1. carbon-doped oxide (SiCOH) with one CH3 per Si (amorphous Si₂₂C₂₂O₃₃H₆₆ model), one CO2 molecule, at one cell's bottleneck, centred 0.97 Å from the nearest atom of the undisturbed glass, closest contact O to H 2.51 Å, at the transition state: r2SCAN+rVV10 (remark: the glass is a bond-switching model; a lower path may be missing) 7th highest harmonic frequency of the guest (host atoms fixed) 100 cm⁻¹, 8th highest harmonic frequency of the guest (host atoms fixed) 80 cm⁻¹
2. HfZrO4 (Pc), C on O's site next to C on O's site, polar orthorhombic phase, Hf and Zr in alternate (001) planes, charge 0, at a 4-fold site of O, C1 symmetry, local vibrational mode: the only one, mainly a stretch of C-C: PBEsol at r2SCAN's lattice (remark: its lab check passed, but had no case like this) ω_harm 1387 cm⁻¹
3. niobium-doped R3m InGaZnO₄ with a dopant concentration of 3.1×10²¹ cm⁻³ (25% of the indium sites), crystal with Ga and Zn in separate layers, periodic array of neutral dopants, at the undoped r2SCAN lattice, site symmetry 3m, no spin-orbit coupling: HSE06 on r2SCAN geometries (remark: not checked against measurements) calculated band gap E_g of the undoped host 2.996 eV
4. non-crystalline InGaZnO₄, O atom (neighbours Ga at 1.83 Å (which has 4 O), Zn at 1.97 Å (5 O), Ga at 2.00 Å (4 O); 2.43 Å from the defect) at interstitial H (charge -1; as H on metal; nearest metals Ga at 1.6 Å, Ga at 2.6 Å, In at 2.7 Å, Zn at 2.9 Å and Ga at 3.0 Å): r²SCAN (remark: not checked against measurements; a learned potential made the glass; usually not the lowest form at this charge; without the cell's charged background, about 0.2 eV higher per unit of positive charge; with the core hole its sign may differ) O 1s BE shift (initial state only) vs. mean O BE of the defect-free film -0.62 eV, initial-state chemical shift of the O 1s XPS binding energy from the same atom's defect-free value -0.65 eV
5. gas-phase dissociative ionization e⁻ + MgCl(NHMe) → Mg(NHMe)⁺ + Cl + 2 e⁻: B2GP-PLYP-D3(BJ)//ωB97X-D3(BJ) (remark: not checked against measurements) thermodynamic threshold energy at 0 K 11.79 eV
6. hydrogenated amorphous silicon carbide (SiC:H) with 42% H (modelled as Si40C44H60), reaction Si-C + H2O → Si-OH + H-C of one molecule with one Si-C bond, at one 1.86 Å bond picked as typical, with the attacked Si bonded to 1 H and 3 C, and the leaving C to 4 Si at angles of 95°, 104° and 109° to the bond: transition-state theory on r2SCAN+rVV10 (remark: not checked against measurements; the glass is a bond-switching model; no tunnelling or back reaction) lg A at 900 °C (prefactor A in s⁻¹, incl. ZPVE contribution) 12.3
7. Ru (ruthenium) (P6₃/mmc), free-standing (0001) slab, 2.99 nm thick,, 14 atomic layers, with 7.9 N atoms/nm² adsorbed in an ordered layer on the top face, 300 K, current along [11-20]: r²SCAN (remark: not checked against measurements) ballistic electrical conductance per unit width with a rigid -0.2 eV shift of the Fermi level 46.1 G₀/nm, ballistic electrical conductance per unit width with a rigid -0.1 eV shift of the Fermi level 48.1 G₀/nm, ballistic electrical conductance per unit width with a rigid +0.1 eV shift of the Fermi level 49.5 G₀/nm, ballistic electrical conductance per unit width with a rigid +0.2 eV shift of the Fermi level 51.3 G₀/nm
8. La₂RhIn₈ (P4/mmm), r2SCAN structure: r²SCAN ρ₀λ product along a (constant mean free path approximation) 14.6 ×10⁻¹⁶ Ω m², ρ₀λ product along c (constant mean free path approximation) 33.9 ×10⁻¹⁶ Ω m², ratio λ/⟨σ⟩ of mean free path to direction-averaged conductivity (constant λ) 18.0 ×10⁻¹⁶ Ω m²